{"formula": "Nb4MnFe5Al2", "sg": "Amm2, no. 38", "xc": "DFT-r2SCAN", "heat of formation [eV per atom]": -0.19}
{"formula": "Co5PdHfGe4", "sg": "Amm2, no. 38", "xc": "PET-OMat-S (machine-learned potential)", "heat of formation [eV per atom]": -0.33}
{"formula": "ReW2Ni12", "sg": "I4/m, no. 87", "xc": "MACE-MPA-0 (machine-learned potential)", "heat of formation [eV per atom]": -0.09}
{"formula": "Zn2SiO4", "sg": "P-3m1, no. 164", "xc": "DFT-r2SCAN", "heat of formation [eV per atom]": -2.16, "measured": "Zn2SiO4 (willemite, R-3): formation enthalpy = -1636.5 kJ/mol (298 K)"}
{"formula": "W3MoGe2Si6", "sg": "C2/m", "xc": "DFT-r2SCAN", "heat of formation [eV per atom]": -0.23}
{"formula": "Ba3Sr2Pd", "sg": "Immm", "xc": "BEEF-vdW", "remark": "doubtful: it includes the strain energy of another functional's geometry", "heat of formation [eV per atom]": -0.23}
{"formula": "Ga3Al3P2As4", "sg": "Pmm2, no. 25", "xc": "DFT (LDA)", "remark": "doubtful: it includes the strain energy of another functional's geometry", "heat of formation [eV per atom]": -0.42}
{"formula": "InAlS2", "sg": "Pnma", "xc": "LAK", "remark": "doubtful: it includes the strain energy of another functional's geometry", "heat of formation [eV per atom]": -0.97}
{"formula": "Sc4SnGeN", "sg": "Cmcm", "xc": "BEEF-vdW", "remark": "doubtful: it includes the strain energy of another functional's geometry", "heat of formation [eV per atom]": -1.01}
{"formula": "GePbC", "sg": "P-3m1, no. 164", "xc": "DFT-PBEsol", "heat of formation [eV per atom]": 0.88}
{"formula": "LaZrNi4Ga2", "sg": "P-6m2, no. 187", "xc": "DFT (LDA)", "remark": "doubtful: it includes the strain energy of another functional's geometry", "heat of formation [eV per atom]": -0.53}
{"formula": "OsTlOCl4", "sg": "C2/m, no. 12", "case": "two-dimensional crystal, 1 layer", "xc": "DFT-HSE06", "remark": "doubtful: it includes the strain energy of another functional's geometry", "heat of formation [eV per atom]": -0.73}
{"formula": "V2Co2Zn", "sg": "P4/mbm", "xc": "DFT-r2SCAN", "heat of formation [eV per atom]": -0.03}
{"formula": "TiRu6Al5", "sg": "Cmmm", "xc": "optPBE-vdW", "remark": "doubtful: it includes the strain energy of another functional's geometry", "heat of formation [eV per atom]": -0.69}
{"formula": "Fe2PtNi", "sg": "R-3m", "xc": "DFT-HSE06", "remark": "doubtful: it includes the strain energy of another functional's geometry", "heat of formation [eV per atom]": -0.12}
{"formula": "Mg2Hf2SbAs", "sg": "Cmcm", "xc": "MS-PBEl", "heat of formation [eV per atom]": -0.48}